Computed values

Zr$_{3}$HfSb$_{2}$As$_{2}$ (#156) | r2SCAN-L | mean atomic volume 22.3 Å³ per atom
Mg2CdS2Te (Cmc21), +3% biaxial strain in the (001) plane | HSE06 | mean atomic volume 27.4 Å³ per atom
TiTa2CrN4 (R3m) | HSE06 (remark: doubtful) | heat of formation -1.09 eV per atom
Sb8Se9 (R-3m), +2% biaxial strain in the (0001) plane | r2SCAN+D3(BJ) | mean atomic volume 27.9 Å³ per atom
SnMgS$_{2}$ (#129) | PBEsol | calculated bandgap 0.56 eV
ScNaSe$_{2}$ (#194) | r2SCAN | mean atomic volume 23.3 Å³ per atom
SiSn (#82), -1.6% equibiaxial strain in (001) | M05-2X (remark: doubtful: the step to a band edge, which was taken from another method's bands, may not hold here) | calculated bandgap 2.56 eV
B$_{2}$PN (#38) | r2SCAN+rVV10 | calculated bandgap 0.59 eV